{"formula": "SnGe4Se3Te2", "sg": "I4mm", "case": "+1% biaxial strain in the (110) plane", "xc": "PBEsol", "remark": "doubtful: the gap is so narrow that the bands may be inverted", "mean electron mass [electron masses]": 0.13}
{"formula": "AlPGeS", "sg": "P3m1", "case": "at the lattice parameters of AlPSiS", "xc": "LDA (VWN)", "mean electron mass [electron masses]": 0.49}
{"formula": "VOBr3", "sg": "Aem2", "xc": "r2SCAN", "remark": "doubtful", "mean electron mass [electron masses]": 3.19}
{"formula": "Bi6Se4S2Te3", "sg": "P-1", "xc": "rev-vdW-DF2", "mean electron mass [electron masses]": 0.13}
{"formula": "TaAuCl6", "sg": "R-3", "xc": "PBEsol", "mean electron mass [electron masses]": 0.89}
{"formula": "CS2", "sg": "Cmce", "case": "P = 2 GPa", "xc": "r2SCAN+rVV10", "mean electron mass [electron masses]": 1.03}
{"formula": "SnPbS2", "sg": "Amm2", "xc": "HSE06", "mean electron mass [electron masses]": 0.21}
{"formula": "HfTiN2O", "sg": "I4mm", "xc": "LDA+U", "remark": "doubtful", "mean electron mass [electron masses]": 0.34}
{"formula": "RaCaScBiO6", "sg": "F-43m", "xc": "PBEsol", "remark": "doubtful", "mean electron mass [electron masses]": 0.52}
{"formula": "TiS3", "sg": "P21/m", "case": "+3% shear, axes [010] and [001]", "xc": "rev-vdW-DF2", "remark": "doubtful: the gap is so narrow that the bands may be inverted", "mean electron mass [electron masses]": 0.84}
{"formula": "IBr3", "sg": "P-1", "case": "at 1 GPa", "xc": "HSE06+D3", "mean electron mass [electron masses]": 0.36}
{"formula": "TiCu2BaS4", "sg": "I222", "case": "P = 4.5 GPa", "xc": "PBEsol", "remark": "doubtful: the gap is so narrow that the bands may be inverted", "mean electron mass [electron masses]": 0.27}